When a (10-11)-oriented surface of Ni2H [#164] (film 9.6 angstroms in thickness) is calculated with HSE12s, the calculated band gap is 0.00 eV.
We ran PBEsol+SOC on a (100)-oriented surface of Fe4Co3Pd [#139] (film 3.8 angstroms in thickness) and found that its calculated band gap is 0.00 eV.
We ran DFT-r2SCAN on the (010) surface of Hf2NbAl [Cmcm] (9.9 Å film) and found that its calculated band gap is 0.00 eV.
When a (110)-oriented surface of Ga2GeS [#122] (film 11.9 angstroms in thickness) is calculated with PBEsol+D3, the calculated band gap is 0.93 eV.